DFT results

With r2SCAN, we obtain for gold(I) sulfide (Au2S) (No. 224) a hydrogenic donor ionization energy E_D of 76.9 meV, an orbit radius of a donor electron in the hydrogenic model of 13.4 Å and a static relative permittivity ε_r screening a point charge of 6.9.

Calculations on Al2S8Zn5 (No. 119) with r²SCAN+rVV10 yield a hydrogenic donor ionization energy E_D of 53.4 meV, an orbit radius of a donor electron in the hydrogenic model of 16.4 Å and a static relative permittivity ε_r screening a point charge of 8.2.